DFT results

r2SCAN molecular dynamics run on amorphous SiO2 with 1.4 free OH per nm², one impact of a neutral 25 eV Ne atom, incident along the normal, aimed at a point 0.1 Å from the highest Si atom, on a line that passes 1.28 Å from O at the top and 1.96 Å from H 0.1 Å above the top, slab at 0 K (remark: not checked against measurements; one trajectory, not a mean; a learned potential made the glass) finished: final polar angle of the scattered Ne atom relative to the surface normal = 54 degrees, lab-frame scattering angle of reflected Ne w.r.t. its incident direction = 126 degrees